First-principles data

DFT-r2SCAN gives Pb at the Ge position (site 2 of 4) in La2NiCuGe4 (lanthanum nickel copper germanide) (C2, monoclinic) (sublattice concentration 1/16) a density of states within about 0.4 eV of the Fermi level of 0.338 states/eV per atom.